First-principles data

| compound | system | functional | remark | work of cleaving inside the Ru, leaving its interfacial layer attached [J/m²] |
|---|---|---|---|---|
| coincidence interface of Ru(0001) with O-terminated α-quartz SiO2(0001) | 13:4 coincidence cell, rotation angle 13.9°, SiO2 strained by -0.9% and -0.9% | PBEsol | not checked against measurements; an idealized interface; the bare oxygen-rich face may have a lower form; its electronic or magnetic state is unsure | 6.12 |
| coincidence interface of Ru(0001) with TiN(001) | 16:11 coincidence cell, rotation angle 4.3°, TiN strained by 3.1% and -0.2% | PBEsol | not checked against measurements; an idealized interface; its electronic or magnetic state is unsure | 5.50 |